First-principles data

Formula  Symmetry  Method  Remark  ω_max(Γ) [cm⁻¹]
tetragonal Mg2Zr2Ti  I4/mmm  EAM (force field)  without LO-TO splitting  291